{"compound": "Y2FrF7", "space_group": "Cmmm", "method": "r2SCAN shifted to the HSE06 gap + SOC", "refractive index at long wavelengths": 1.50, "electronic permittivity": 2.25, "refractive index at 589 nm": 1.51, "birefringence at long wavelengths": 0.013, "birefringence at 589 nm": 0.013, "Abbe number": 88}
{"compound": "ThLiNaBr6", "space_group": "P-31c", "method": "r2SCAN+rVV10 shifted to the HSE06 gap", "refractive index at long wavelengths": 1.83, "electronic permittivity": 3.33, "refractive index at 589 nm": 1.86, "birefringence at long wavelengths": 0.018, "birefringence at 589 nm": 0.020, "Abbe number": 31}
{"compound": "Hf2N2Se", "space_group": "Immm", "method": "r2SCAN shifted to the HSE06 gap", "refractive index at long wavelengths": 2.66, "electronic permittivity": 7.07, "refractive index at 589 nm": 2.82, "birefringence at long wavelengths": 0.355, "birefringence at 589 nm": 0.454, "Abbe number": 13}
{"compound": "SnMnCu2Te2S2", "space_group": "C2", "method": "r2SCAN shifted to the HSE06 gap", "refractive index at long wavelengths": 3.16, "electronic permittivity": 10.0, "refractive index at 589 nm": 3.22, "birefringence at long wavelengths": 0.256, "birefringence at 589 nm": 0.610, "onset of direct absorption at 1 per μm [eV]": 1.00}
{"compound": "PbTl3Rb3Cl8", "space_group": "R-3m", "method": "r2SCAN shifted to the HSE06 gap + SOC", "refractive index at long wavelengths": 1.80, "electronic permittivity": 3.24, "refractive index at 589 nm": 1.85, "birefringence at long wavelengths": 0.012, "birefringence at 589 nm": 0.015, "Abbe number": 22}
{"compound": "AuZnF5", "space_group": "P-1", "method": "r2SCAN shifted to the HSE06 gap", "refractive index at long wavelengths": 1.68, "electronic permittivity": 2.83, "refractive index at 589 nm": 1.72, "birefringence at long wavelengths": 0.270, "birefringence at 589 nm": 0.304, "Abbe number": 26}
{"compound": "Cd2HgTe3", "space_group": "Cc", "method": "r2SCAN+rVV10 shifted to the HSE06 gap", "refractive index at long wavelengths": 2.92, "electronic permittivity": 8.54, "refractive index at 589 nm": 3.26, "birefringence at long wavelengths": 0.010, "birefringence at 589 nm": 0.044, "onset of direct absorption at 1 per μm [eV]": 1.05}
{"compound": "C16H32CuN14O6", "space_group": "P-1", "method": "r2SCAN+rVV10 shifted to the HSE06 gap", "refractive index at long wavelengths": 1.64, "electronic permittivity": 2.69, "refractive index at 589 nm": 1.66, "birefringence at long wavelengths": 0.229, "birefringence at 589 nm": 0.250, "Abbe number": 40}
{"compound": "MoBaF6", "space_group": "P-1", "method": "r2SCAN+U shifted to the HSE06 gap", "refractive index at long wavelengths": 1.64, "electronic permittivity": 2.69, "refractive index at 589 nm": 1.66, "birefringence at long wavelengths": 0.068, "birefringence at 589 nm": 0.075, "onset of direct absorption at 1 per μm [eV]": 5.14}
{"compound": "PuPmK2Te4", "space_group": "P2/m", "method": "r2SCAN+rVV10 shifted to the HSE06 gap", "refractive index at long wavelengths": 2.44, "electronic permittivity": 5.94, "refractive index at 589 nm": 2.75, "birefringence at long wavelengths": 0.217, "birefringence at 589 nm": 0.432, "onset of direct absorption at 1 per μm [eV]": 2.00}
{"compound": "Y2CeNa3S6", "space_group": "C2/m", "method": "r2SCAN shifted to the HSE06 gap", "refractive index at long wavelengths": 2.05, "electronic permittivity": 4.20, "refractive index at 589 nm": 2.11, "birefringence at long wavelengths": 0.094, "birefringence at 589 nm": 0.108, "Abbe number": 25}
{"compound": "MgSrCs2As2", "space_group": "P-4m2", "method": "r2SCAN+rVV10 shifted to the HSE06 gap", "refractive index at long wavelengths": 2.52, "electronic permittivity": 6.37, "refractive index at 589 nm": 2.99, "birefringence at long wavelengths": 0.018, "birefringence at 589 nm": 0.039, "onset of direct absorption at 1 per μm [eV]": 2.12}